Simulation summary

tetragonal In2B3N5 [I-4m2, no. 119], at 2 GPa
functional: LAK
volume: 9 Å³/atom

MnFe8Pt2Pd [Amm2]
functional: r²SCAN+rVV10
remark: not the ground state
density of states within about 0.4 eV of the Fermi level: 0.725 states/eV per atom
spin polarisation near the Fermi level: -64.51 %
largest spin moment on one atom: 3.853 μB

orthorhombic Mg2PtPd3 [Cmmm, no. 65]
functional: DFT-r2SCAN
lattice constant a: 4.015 Å
lattice constant b: 12.21 Å
lattice constant c: 3.775 Å
density: 10.10 g/cm³
mean distance to the nearest neighbour: 2.721 Å
shortest distance from Pd to its first shell of neighbours: 2.683 Å

orthorhombic Y4PtAl3 [Pmm2, no. 25], -3% biaxial strain in the (010) plane
functional: TM
density of states within about 0.2 eV of the Fermi level: 0.812 states/eV per atom

trigonal Ba2SrZr2SnO9 [P-3m1, no. 164]
functional: DFT-r2SCAN
mean electron effective mass: 0.80 m_e

tetragonal Sc4WMn5 [P4/mmm, no. 123], spins alternating (110) planes
functional: DFT-PBEsol
volume: 15 Å³/atom

ThSi2-type YSi2, +1% biaxial strain in the (110) plane
functional: MN12-SX
density of states within about 0.2 eV of the Fermi level: 0.312 states/eV per atom

RhAl2 [Fm-3m]
functional: DFT-r2SCAN
volume: 16 Å³/atom

hexagonal InGaO3 [P63/mmc], +0.75% shear strain between [1-100] and [0001]
functional: M06-HF
calculated smallest direct gap: 11.69 eV
expt.: unstrained InGaO3 (β-Ga2O3 type, C2/m): band gap = 3.3 eV (approximate)

Ti4RuFe3 [I4/mmm], I4/mmm order with 42% unlike pairs
functional: DFT-PBEsol
formation energy: -0.5 eV/atom

monoclinic Al2Se3S2 [Cm, no. 8], +2% uniaxial strain along [010], other dimensions held
functional: optB88-vdW
mean electron effective mass: 0.63 m_e

tetragonal YPd5Se [P4/mmm, no. 123], on the lattice of YPd5Te
functional: DFT-r2SCAN
mean distance to the nearest neighbour: 2.721 Å
mean distance from the Se site to its 8 nearest neighbours: 2.628 Å

tetragonal Rh4AuPb3 [P4/mmm, no. 123]
functional: BEEF-vdW
density of states within about 0.2 eV of the Fermi level: 0.463 states/eV per atom

Sc2CF2 [P-3m1]
functional: r²SCAN+rVV10
shear modulus (Hill average): 63.96 GPa
Young's modulus (Hill average): 154.8 GPa
elastic constant C11: 282.1 GPa
elastic constant C12: 82.06 GPa
elastic constant C13: 71.34 GPa

monoclinic CaOF [C2/m, no. 12], +3.6% biaxial strain in the (001) plane, other dimensions held
functional: DFT-HSE06
mean distance to the nearest neighbour: 2.085 Å
shortest distance from Ca to its first shell of neighbours: 2.367 Å
longest distance from Ca to its first shell of neighbours: 2.514 Å

tetragonal Ca2FeNi3P4 [P-4m2, no. 115]
functional: PET-OMat-S (machine-learned potential)
remark: not the ground state
volume: 15 Å³/atom

orthorhombic MgZnHg2SeTe3 [Aem2, no. 39]
functional: SCAN0
remark: doubtful: it includes the strain energy of another functional's geometry
energy relative to the Pmm2 order: -10.38 meV/atom

triclinic La3In3Se2S4 [P1, no. 1], on the lattice of Y3In3Se2S4
functional: evGW0@r²SCAN
calculated band gap: 1.2 eV

TiZnGa [P63/mmc]
functional: DFT (LDA)
calculated band gap: 0.0 eV

cubic NbCu3 [Pm-3m, no. 221]
functional: DFT-PBEsol
density of states within about 0.2 eV of the Fermi level: 1.673 states/eV per atom
mean Fermi velocity: 1.974 10⁵ m/s
spin polarisation near the Fermi level: -5.51 %

monoclinic PbMgSeTe [P2/m, no. 10]
functional: PET-OMat-S (machine-learned potential)
lowest optical phonon at the zone centre (negative if imaginary): -49.46 cm⁻¹

TiAlN2 [Pmma]
functional: DFT-r2SCAN
volume: 11 Å³/atom

InBi3Se2Te4 [Imm2]
functional: DFT-r2SCAN
volume: 31 Å³/atom

monoclinic Pb3ZrTi2O9 [Pm, no. 6], +1.6% uniaxial strain along [001]
functional: DFT-PBEsol
remark: doubtful
hole mass (harmonic mean over directions): 0.533 m_e

Cs3SO4H [P-43m]
functional: DFT-HSE06
Poisson's ratio (Hill average): 0.263
longitudinal speed of sound in a polycrystal: 2.953 km/s
transverse speed of sound in a polycrystal: 1.675 km/s
elastic Debye temperature: 191.9 K

TlH2N [P21/m], +1.5% biaxial strain in the (001) plane
functional: B1WC
remark: doubtful: a label or description may not fit the structure that was computed
calculated band gap: 1.5 eV

rhombohedral Ti2W2C3 [R-3m, no. 166]
functional: r²SCAN+D3(BJ)
density of states within about 0.2 eV of the Fermi level: 0.482 states/eV per atom

Ge4Se3Te [Pm], -0.8% uniaxial strain along [010]
functional: r²SCAN+rVV10
longest distance from Se to its first shell of neighbours: 2.577 Å
mean transverse strain: 0.406 %

trigonal Hf2SnSSe5 [P3m1, no. 156], -2% biaxial strain in the (0001) plane
functional: r²SCAN+D3(BJ)
volume: 24 Å³/atom

monoclinic Pd5NiGe4 [Pm, no. 6], +0.75% uniaxial strain along [100]
functional: DFT-r2SCAN
lattice constant a: 6.608 Å
lattice constant b: 3.214 Å
lattice constant c: 7.333 Å
density: 9.399 g/cm³
mean distance to the nearest neighbour: 2.447 Å
shortest distance from Pd to its first shell of neighbours: 2.457 Å

tetragonal InGa2BSb4 [P-4m2, no. 115]
functional: DFT-HSE06
calculated band gap: 0.3 eV

tetragonal Zn2Cd2S3Se [P4/mmm, no. 123]
functional: MACE-MPA-0 (machine-learned potential)
elastic constant C44: 34.48 GPa
Poisson's ratio (Hill average): 0.308
longitudinal speed of sound in a polycrystal: 4.619 km/s
transverse speed of sound in a polycrystal: 2.435 km/s
elastic Debye temperature: 300.5 K